Computed values

La4SnSbTe2 (P2/m), 119Sn Mössbauer spectrum by r2SCAN+rVV10 => Sn isomer shift δ (vs. CaSnO₃ or SnO₂) 1.97 mm/s, quadrupole splitting (QS) at the Sn site -0.12 mm/s, electric field gradient (EFG) Vzz at tin nuclei 1.43 ×10²¹ V/m², electric field gradient asymmetry η at the tin nucleus 0.39
Ga3 In6 Sn1 (R32), recoil-free γ-ray resonance absorption by tin-119 by r²SCAN => Sn isomer shift δ (vs. CaSnO₃ or SnO₂) 2.51 mm/s, quadrupole splitting (QS) at the Sn site -0.38 mm/s, electric field gradient (EFG) Vzz at tin nuclei 4.63 ×10²¹ V/m², electric field gradient asymmetry η at the tin nucleus 0.00
Au8Ga2Sn (C2/m), 119Sn Mössbauer spectrum by r²SCAN => Sn isomer shift δ (vs. CaSnO₃ or SnO₂) 2.11 mm/s, quadrupole splitting (QS) at the Sn site 0.76 mm/s, electric field gradient (EFG) Vzz at tin nuclei -9.03 ×10²¹ V/m², electric field gradient asymmetry η at the tin nucleus 0.27
Ca1 Na1 Sn1 Tl1 (F-43m), recoil-free γ-ray resonance absorption by tin-119 by r²SCAN => Sn isomer shift δ (vs. CaSnO₃ or SnO₂) 2.14 mm/s, quadrupole splitting (QS) at the Sn site 0.00 mm/s
F6 Mn1 Sn1 (R-3), recoil-free γ-ray resonance absorption by tin-119 by r²SCAN => Sn isomer shift δ (vs. CaSnO₃ or SnO₂) -0.28 mm/s, quadrupole splitting (QS) at the Sn site 0.07 mm/s, electric field gradient (EFG) Vzz at tin nuclei -0.89 ×10²¹ V/m², electric field gradient asymmetry η at the tin nucleus 0.01
Ir1 Sn1 Zr6 (Pm-3), recoil-free γ-ray resonance absorption by tin-119 by r²SCAN => Sn isomer shift δ (vs. CaSnO₃ or SnO₂) 1.56 mm/s, quadrupole splitting (QS) at the Sn site 0.00 mm/s
antiperovskite Nd₃SnN (Pm-3m), recoil-free γ-ray resonance absorption by tin-119 by r2SCAN+rVV10 => Sn isomer shift δ (vs. CaSnO₃ or SnO₂) 1.70 mm/s, quadrupole splitting (QS) at the Sn site 0.00 mm/s
Sr2IrSnN (P4/mmm), 119Sn Mössbauer spectrum by r²SCAN => Sn isomer shift δ (vs. CaSnO₃ or SnO₂) 2.31 mm/s, quadrupole splitting (QS) at the Sn site -0.99 mm/s, electric field gradient (EFG) Vzz at tin nuclei 12.0 ×10²¹ V/m², electric field gradient asymmetry η at the tin nucleus 0.00
In2 S3 Sn2 (C2/c), recoil-free γ-ray resonance absorption by tin-119 by r2SCAN+rVV10 => Sn isomer shift δ (vs. CaSnO₃ or SnO₂) 3.28 mm/s, quadrupole splitting (QS) at the Sn site -1.24 mm/s, electric field gradient (EFG) Vzz at tin nuclei 13.3 ×10²¹ V/m², electric field gradient asymmetry η at the tin nucleus 0.90
Pd3 Sn1 Te1 (Pmc2₁), recoil-free γ-ray resonance absorption by tin-119 by r²SCAN => Sn isomer shift δ (vs. CaSnO₃ or SnO₂) 1.84 mm/s, quadrupole splitting (QS) at the Sn site -1.23 mm/s, electric field gradient (EFG) Vzz at tin nuclei 14.5 ×10²¹ V/m², electric field gradient asymmetry η at the tin nucleus 0.32
Br2 Cs2 I4 Sn1 (C2/m), recoil-free γ-ray resonance absorption by tin-119 by r2SCAN+rVV10 => Sn isomer shift δ (vs. CaSnO₃ or SnO₂) 1.31 mm/s, quadrupole splitting (QS) at the Sn site -0.09 mm/s, electric field gradient (EFG) Vzz at tin nuclei 1.12 ×10²¹ V/m², electric field gradient asymmetry η at the tin nucleus 0.07
Ti3SnO (Pm-3m), 119Sn Mössbauer spectrum by r²SCAN => Sn isomer shift δ (vs. CaSnO₃ or SnO₂) 1.45 mm/s, quadrupole splitting (QS) at the Sn site 0.00 mm/s
Bi1 Nb1 Sn1 (Fddd), recoil-free γ-ray resonance absorption by tin-119 by r²SCAN => Sn isomer shift δ (vs. CaSnO₃ or SnO₂) 2.10 mm/s, quadrupole splitting (QS) at the Sn site 2.07 mm/s, electric field gradient (EFG) Vzz at tin nuclei -24.1 ×10²¹ V/m², electric field gradient asymmetry η at the tin nucleus 0.47
Ca8Rh2Sn (C2/m), 119Sn Mössbauer spectrum by r²SCAN => Sn isomer shift δ (vs. CaSnO₃ or SnO₂) 1.86 mm/s, quadrupole splitting (QS) at the Sn site -0.67 mm/s, electric field gradient (EFG) Vzz at tin nuclei 7.68 ×10²¹ V/m², electric field gradient asymmetry η at the tin nucleus 0.59
Fe1 Mn1 Sn1 Ti1 (F-43m), recoil-free γ-ray resonance absorption by tin-119 by r²SCAN => Sn isomer shift δ (vs. CaSnO₃ or SnO₂) 1.29 mm/s, quadrupole splitting (QS) at the Sn site 0.00 mm/s
Ag1 Bi2 Ca3 Sn3 (P-62m), recoil-free γ-ray resonance absorption by tin-119 by r2SCAN+rVV10 => Sn isomer shift δ (vs. CaSnO₃ or SnO₂) 2.45 mm/s, quadrupole splitting (QS) at the Sn site 1.02 mm/s, electric field gradient (EFG) Vzz at tin nuclei -11.3 ×10²¹ V/m², electric field gradient asymmetry η at the tin nucleus 0.74
Mo5 O8 Sn1 (P2₁/c), recoil-free γ-ray resonance absorption by tin-119 by r²SCAN => Sn isomer shift δ (vs. CaSnO₃ or SnO₂) 3.69 mm/s, quadrupole splitting (QS) at the Sn site 1.81 mm/s, electric field gradient (EFG) Vzz at tin nuclei -21.6 ×10²¹ V/m², electric field gradient asymmetry η at the tin nucleus 0.22
Cu5 Sn1 (C2/m), recoil-free γ-ray resonance absorption by tin-119 by r²SCAN => Sn isomer shift δ (vs. CaSnO₃ or SnO₂) 1.54 mm/s, quadrupole splitting (QS) at the Sn site 0.28 mm/s, electric field gradient (EFG) Vzz at tin nuclei -3.10 ×10²¹ V/m², electric field gradient asymmetry η at the tin nucleus 0.69
Pt9 Sn2 Y1 (P4/mmm), recoil-free γ-ray resonance absorption by tin-119 by r²SCAN => Sn isomer shift δ (vs. CaSnO₃ or SnO₂) 1.42 mm/s, quadrupole splitting (QS) at the Sn site 0.04 mm/s, electric field gradient (EFG) Vzz at tin nuclei -0.44 ×10²¹ V/m², electric field gradient asymmetry η at the tin nucleus 0.00
Mo1 Pd6 Sn1 (P4/mmm), recoil-free γ-ray resonance absorption by tin-119 by r²SCAN => Sn isomer shift δ (vs. CaSnO₃ or SnO₂) 1.63 mm/s, quadrupole splitting (QS) at the Sn site 0.07 mm/s, electric field gradient (EFG) Vzz at tin nuclei -0.81 ×10²¹ V/m², electric field gradient asymmetry η at the tin nucleus 0.00
B12 Sn1 Sr1 (Fm-3m), recoil-free γ-ray resonance absorption by tin-119 by r²SCAN => Sn isomer shift δ (vs. CaSnO₃ or SnO₂) 4.35 mm/s, quadrupole splitting (QS) at the Sn site 0.00 mm/s
HgIn2SnBr4 (C2/m), 119Sn Mössbauer spectrum by r2SCAN+rVV10 => Sn isomer shift δ (vs. CaSnO₃ or SnO₂) 4.21 mm/s, quadrupole splitting (QS) at the Sn site -0.15 mm/s, electric field gradient (EFG) Vzz at tin nuclei 1.81 ×10²¹ V/m², electric field gradient asymmetry η at the tin nucleus 0.02
Au1 Sn1 Sr1 Zn2 (Imm2), recoil-free γ-ray resonance absorption by tin-119 by r²SCAN => Sn isomer shift δ (vs. CaSnO₃ or SnO₂) 1.93 mm/s, quadrupole splitting (QS) at the Sn site 0.69 mm/s, electric field gradient (EFG) Vzz at tin nuclei -7.46 ×10²¹ V/m², electric field gradient asymmetry η at the tin nucleus 0.89
Pd2Au3Sn2 (C2/m), 119Sn Mössbauer spectrum by r²SCAN => Sn isomer shift δ (vs. CaSnO₃ or SnO₂) 1.96 mm/s, quadrupole splitting (QS) at the Sn site -0.66 mm/s, electric field gradient (EFG) Vzz at tin nuclei 7.24 ×10²¹ V/m², electric field gradient asymmetry η at the tin nucleus 0.76
Rb3 Se8 Sn1 U3 (R-3m), recoil-free γ-ray resonance absorption by tin-119 by r2SCAN+rVV10 => Sn isomer shift δ (vs. CaSnO₃ or SnO₂) 3.88 mm/s, quadrupole splitting (QS) at the Sn site 0.16 mm/s, electric field gradient (EFG) Vzz at tin nuclei -1.90 ×10²¹ V/m², electric field gradient asymmetry η at the tin nucleus 0.00
F2 Ge1 O1 Sn1 (C2/m), recoil-free γ-ray resonance absorption by tin-119 by r2SCAN+rVV10 => Sn isomer shift δ (vs. CaSnO₃ or SnO₂) 3.29 mm/s, quadrupole splitting (QS) at the Sn site 2.74 mm/s, electric field gradient (EFG) Vzz at tin nuclei -32.3 ×10²¹ V/m², electric field gradient asymmetry η at the tin nucleus 0.38
Hf6 Ir1 Sn1 (R-3), recoil-free γ-ray resonance absorption by tin-119 by r²SCAN => Sn isomer shift δ (vs. CaSnO₃ or SnO₂) 1.47 mm/s, quadrupole splitting (QS) at the Sn site 0.15 mm/s, electric field gradient (EFG) Vzz at tin nuclei -1.86 ×10²¹ V/m², electric field gradient asymmetry η at the tin nucleus 0.00
Na3USn2S6 (C2/m), 119Sn Mössbauer spectrum by r²SCAN => Sn isomer shift δ (vs. CaSnO₃ or SnO₂) 3.93 mm/s, quadrupole splitting (QS) at the Sn site -0.03 mm/s, electric field gradient (EFG) Vzz at tin nuclei 0.30 ×10²¹ V/m², electric field gradient asymmetry η at the tin nucleus 0.62
Rh2 Sn2 Zn3 (P6₃/mmc), recoil-free γ-ray resonance absorption by tin-119 by r²SCAN => Sn isomer shift δ (vs. CaSnO₃ or SnO₂) 1.73 mm/s, quadrupole splitting (QS) at the Sn site 0.18 mm/s, electric field gradient (EFG) Vzz at tin nuclei -2.16 ×10²¹ V/m², electric field gradient asymmetry η at the tin nucleus 0.00
Sr2Ir4SnAs3 (P-4m2), 119Sn Mössbauer spectrum by r²SCAN => Sn isomer shift δ (vs. CaSnO₃ or SnO₂) 1.63 mm/s, quadrupole splitting (QS) at the Sn site 1.32 mm/s, electric field gradient (EFG) Vzz at tin nuclei -15.9 ×10²¹ V/m², electric field gradient asymmetry η at the tin nucleus 0.00
Zr2SnC MAX phase (P63/mmc), 119Sn Mössbauer spectrum by r²SCAN => Sn isomer shift δ (vs. CaSnO₃ or SnO₂) 2.07 mm/s, quadrupole splitting (QS) at the Sn site 2.59 mm/s, electric field gradient (EFG) Vzz at tin nuclei -31.2 ×10²¹ V/m², electric field gradient asymmetry η at the tin nucleus 0.00
O14 P4 Sn1 V2 (P1), recoil-free γ-ray resonance absorption by tin-119 by r²SCAN => Sn isomer shift δ (vs. CaSnO₃ or SnO₂) 4.43 mm/s, quadrupole splitting (QS) at the Sn site 0.83 mm/s, electric field gradient (EFG) Vzz at tin nuclei 8.70 ×10²¹ V/m², electric field gradient asymmetry η at the tin nucleus 0.99